Simulation summary

At the r2SCAN-D4/SMD//B3LYP-D4 with no outer waters level, the aqueous half-reaction [CrO2Cl(OH)] + 2 H2O + 3 H⁺ + 3 e⁻ ⇌ [CrCl(OH)2(H2O)3] (remark: the same calculation in ωB97M-V/SMD missed its lab check; the method's mean absolute error on like measurements is 0.26 V) shows an E° vs SHE of 0.84 V.
According to PBE0-D3(BJ)/SMD//B3LYP-D4 with 12 explicit outer waters, the aqueous half-reaction [Cu(NH2OH)2(H2O)4]²⁺ + e⁻ ⇌ [Cu(NH2OH)2]⁺ + 4 H2O (ligand, in any protonation state: hydroxylamine) (remark: the method's mean absolute error on like measurements is 0.19 V) has an E° vs SHE of 0.37 V.